Simulation summary

bare W(110), reaction Ni(CO)4 → Ni(CO)3* + CO* (dissociative adsorption), 1.13 nm² cell
functional: r2SCAN+rVV10
d(Ni–C) at the TS (bond cleaved): 2.90 angstrom
lower bound on the imaginary mode frequency at the first-order saddle point: 76 cm-1